First-principles data

Bi3Sn4Mg2As [Cm]; PBEsol; density of states within about 0.4 eV of the Fermi energy: 0.393 states/eV per atom
AgZnPd4Ca4 [C2/m]; LDA; density of states within about 0.4 eV of the Fermi energy: 0.384 states/eV per atom
SnWTa2S8 [P3m1], on the lattice of Ta2WSnSe8; r2SCAN+rVV10; density of states within about 0.4 eV of the Fermi energy: 0.360 states/eV per atom
MnMoS4 [P2/m]; HSE06; density of states within about 0.4 eV of the Fermi energy: 0.255 states/eV per atom; spin polarization near E_F: 69.78 %; maximum local spin moment: 3.602 Bohr magnetons
Ti3C2P [P63/mmc]; LDA; density of states within about 0.4 eV of the Fermi energy: 0.395 states/eV per atom
Au3Ag3Pt2 [Fmmm]; r²SCAN; density of states within about 0.4 eV of the Fermi energy: 0.331 states/eV per atom; Γ-point frequency of the computational cell's topmost phonon branch: 178.8 cm^-1
InPtCd [F-43m]; MGGAC; density of states within about 0.4 eV of the Fermi energy: 0.408 states/eV per atom
Ni3Nb [Fmmm]; r²SCAN; density of states within about 0.4 eV of the Fermi energy: 0.482 states/eV per atom; VRH shear modulus G: 95.99 GPa; Hill Young's modulus E_H: 252.7 GPa; Γ-point frequency of the computational cell's topmost phonon branch: 263.4 cm^-1; ν_VRH: 0.316; aggregate compressional wave velocity V_P: 6.210 km s⁻¹